We ran optB88-vdW//r²SCAN+rVV10 on an inhibitor layer of trimethoxy(phenyl)silane (bound by SiPh(OMe)3 + H* → SiC8H11O2* + CH4O) on amorphous Al2O3 surface bearing 7.2 OH groups per nm² (1.11 nm² cell) (remark: r2SCAN+rVV10 missed its lab check on layers' densities and losses; one patch of a glass that a learned potential made; sensitive to the site; the slab has a lower form) and found that its differential reaction energy per molecule between coverages of 0 and 0.9 nm⁻² is -1.32 eV and its differential reaction energy per molecule between coverages of 0.9 and 1.8 nm⁻² is -1.18 eV.
We ran BEEF-vdW on rev-vdW-DF2 geometries on an ordered monolayer of the silanetriol C2H8O3Si (O-H* + R-Si(OH)3 → O-Si(OH)2R* + H2O, R = ethyl) on β-Si3N4(0001) surface with 6.0 OH/nm² and 6.0 NH/nm² (remark: not checked against measurements; the silanes aren't cross-linked; a small difference, which magnifies errors) and found that its incremental reaction energy per added molecule (2.00 → 4.00 nm⁻², negative if exothermic) is -0.1 eV.